DFT results

## LiCu3SiS4 (space group Pnma), P on S's site
the study of a defect (r2SCAN+rVV10, against HSE06's band edges) results
formation energy of the defect with the Fermi level at mid-gap, under growth conditions that favour it: 0.29 eV

## RbBaNbS4 (space group Pnma)
DFT (r2SCAN) results
E_f: -1.71 eV per atom

## CuCdI3 (space group P-3m1)
PBE0 results
Eg^PBE0: 2.85 eV

## strained hexagonal BN (ε = (+1, 0)%) with C impurities at (0,0), (1,-1) and (1,0) on the boron sublattice and at (0,-1), (1,-1) and (1,1) on the nitrogen sublattice
PBE results
ZPL: 1.737 eV
HR factor S: 2.08
difference dipole moment: 13.6 D
ground-state-to-triplet energy gap: 1.40 eV